Relaxed structures from a DFT study of gaseous PMe2(SiMe3); name: dimethyl(trimethylsilyl)phosphine

They can include metastable forms and fragments. An ion may have rearranged or come apart. Learned potentials proposed many of the starting structures.

The neutral form of PMe2(SiMe3) (5 C, 15 H, 1 P and 1 Si atoms, singlet), relaxed in ωB97X-D3(BJ):
22
pbc="F F F"
P -0.628 -1.084 -1.07
C -2.329 -0.602 -0.528
H -2.406 -0.441 0.559
H -2.631 0.321 -1.045
H -3.042 -1.391 -0.814
C -0.276 -2.444 0.134
H -0.49 -2.163 1.176
H 0.781 -2.738 0.056
H -0.885 -3.325 -0.122
C 2.37 0.162 -0.332
Si 0.553 0.571 -0.125
C 0.165 0.781 1.699
C 0.137 2.155 -1.036
H 2.623 0.029 -1.396
H 3.001 0.969 0.072
H 2.634 -0.767 0.197
H -0.896 1.022 1.865
H 0.765 1.606 2.12
H 0.402 -0.129 2.272
H 0.349 2.056 -2.112
H 0.731 2.998 -0.646
H -0.928 2.415 -0.923

The cation of PMe2(SiMe3) (5 C, 15 H, 1 P and 1 Si atoms, charge +1, doublet), relaxed in ωB97X-D3(BJ):
22
pbc="F F F"
P -0.987 0.684 0.594
C -0.356 1.657 1.971
H 0.092 0.994 2.724
H -1.169 2.238 2.431
H 0.412 2.356 1.6
C -1.813 1.775 -0.575
H -1.077 2.482 -0.995
H -2.254 1.186 -1.391
H -2.603 2.349 -0.069
C 0.99 -1.872 1.178
Si 0.442 -0.891 -0.293
C -0.603 -1.811 -1.514
C 1.776 0.15 -1.061
H 0.147 -2.377 1.674
H 1.521 -1.253 1.917
H 1.693 -2.652 0.84
H 0.019 -2.58 -2.002
H -0.993 -1.155 -2.307
H -1.447 -2.324 -1.028
H 2.302 0.768 -0.318
H 2.521 -0.525 -1.517
H 1.388 0.801 -1.859

The neutral form of PMe(SiMe3) (4 C, 12 H, 1 P and 1 Si atoms, doublet), relaxed in ωB97X-D3(BJ):
18
pbc="F F F"
P 1.345 0.931 1.296
C 2.145 -0.734 1.406
H 1.465 -1.458 1.882
H 3.063 -0.677 2.008
H 2.406 -1.127 0.41
C -1.306 -1.049 0.571
Si -0.311 0.385 -0.119
C -1.408 1.889 -0.32
C 0.409 -0.105 -1.781
H -2.151 -1.282 -0.097
H -0.691 -1.958 0.663
H -1.714 -0.81 1.566
H -2.234 1.682 -1.02
H -0.835 2.744 -0.712
H -1.846 2.191 0.645
H 1.063 -0.986 -1.696
H -0.4 -0.354 -2.487
H 0.999 0.717 -2.216

The cation of PMe(SiMe3) (4 C, 12 H, 1 P and 1 Si atoms, charge +1, singlet), relaxed in ωB97X-D3(BJ):
18
pbc="F F F"
P -1.579 0.526 -0.541
C -2.279 -1.048 0.111
H -1.541 -1.819 0.366
H -2.876 -0.809 1.004
H -2.965 -1.449 -0.65
C -0.202 -0.164 -1.698
Si 0.346 0.573 0.416
C 1.434 2.004 0.055
C 1.011 -0.74 1.515
H 0.774 -0.561 -1.298
H 0.056 0.583 -2.459
H -0.635 -1.059 -2.167
H 2.448 1.682 -0.23
H 1.015 2.656 -0.725
H 1.526 2.601 0.98
H 0.46 -1.688 1.452
H 0.928 -0.37 2.553
H 2.079 -0.917 1.315

The anion of PMe(SiMe3) (4 C, 12 H, 1 P and 1 Si atoms, charge -1, singlet), relaxed in ωB97X-D3(BJ):
18
pbc="F F F"
P -0.706 1.866 -0.79
C -1.289 0.809 -2.252
H -0.464 0.299 -2.78
H -1.777 1.472 -2.988
H -2.034 0.044 -1.97
C 0.891 0.911 1.99
Si 0.151 0.25 0.372
C -1.059 -1.129 0.894
C 1.562 -0.72 -0.469
H 0.114 1.412 2.591
H 1.33 0.099 2.597
H 1.68 1.651 1.777
H -1.538 -1.576 0.006
H -0.552 -1.938 1.452
H -1.858 -0.709 1.526
H 1.217 -1.148 -1.426
H 1.931 -1.549 0.162
H 2.403 -0.044 -0.693
